Computed values

r2SCAN+rVV10 gives Y₄CTe₃ (No. 65) a ⟨q_Bader⟩(Y) of 1.69 e, a ⟨q_Bader⟩(C) of -2.44 e and a ⟨q_Bader⟩(Te) of -1.44 e.
r2SCAN+rVV10 gives SrAuSbSe3 (P21/m) a ⟨q_Bader⟩(Sr) of 1.49 e, a ⟨q_Bader⟩(Au) of -0.04 e, a ⟨q_Bader⟩(Sb) of 1.02 e and a ⟨q_Bader⟩(Se) of -0.83 e.
r2SCAN+rVV10 gives CsErS₂ (No. 166) a ⟨q_Bader⟩(Cs) of 0.78 e, a ⟨q_Bader⟩(Er) of 1.98 e and a ⟨q_Bader⟩(S) of -1.38 e.
r2SCAN meta-GGA predicts that Sr2Pt4CuGe3 (P-4m2) has a ⟨q_Bader⟩(Sr) of 1.44 e, a ⟨q_Bader⟩(Pt) of -1.00 e, a ⟨q_Bader⟩(Cu) of 0.15 e and a ⟨q_Bader⟩(Ge) of 0.33 e.